DFT results

Formula; Symmetry; System; Method; Remark; Result
MgSr₅; -; film, in (10-10) orientation,, ~12 Å slab cut parallel to {11-20} of the hexagonal parent structure, with Ba occupying the outermost Sr sites; DFT-PBEsol; -; work function φ 2.45 eV
cubic AgCs₂F₆Sc; Fm-3m, No. 225; -; DFT-HSE06; -; calculated band gap 5.68 eV
Au2Cu3Al2; C2/m; (001) surface, 6.3 Å film; DFT-HSE06; doubtful: it includes the strain energy of another functional's geometry; surface energy σ 1.27 J/m2
trigonal CdHg₄S₈Zn₃; P3m1, No. 156; Al(Zn) defect (site 3 of 3), on 1 of 9 sublattice sites; r2SCAN+SOC; -; ΔE_sub 0.15 eV
hexagonal AgAu₃ (11-20); P-6m2, No. 187; 8.6 Å thick film; DFT (LDA); -; calculated band gap 0.00 eV
tetragonal KP₂Rh₂ (101); I4/mmm, No. 139; 7.4 Å thick film; DFT-r2SCAN; -; electronic DOS in a window of about ±0.2 eV centered on the Fermi energy 0.669 states/eV per atom
Au3Sn4; -; (100) film, about 8 Å thick (on the ordered crystal's own axes); DFT-HSE06; -; calculated band gap 0.00 eV
tetragonal Sb₂Ti₅Zn; I4/mcm, No. 140; -; DFT-PBEsol; without LO-TO splitting; highest Γ-point phonon frequency 333 cm⁻¹
cubic InMgRh₂; Fm-3m, No. 225; -; DFT-HSE06; -; electronic DOS in a window of about ±0.4 eV centered on the Fermi energy 0.265 states/eV per atom
rhombohedral Cu₂RuY₄Zn (11-20); R-3m, No. 166; 12.2 Å thick film; DFT-r2SCAN; -; "mean nearest-neighbour distance 2.857 Å; distance between the top and bottom atomic planes of the slab 10.04 Å; minimum atomic pair distance r_min 2.716 Å"
tetragonal NbRh; P4/mmm, No. 123; Li(Nb) defect, on 1 of 16 sublattice sites; DFT-r2SCAN; -; electronic DOS in a window of about ±0.4 eV centered on the Fermi energy 0.823 states/eV per atom
FrRhF6; R-3; -; SCAN+rVV10; -; max. atomic spin moment ms 1.238 μB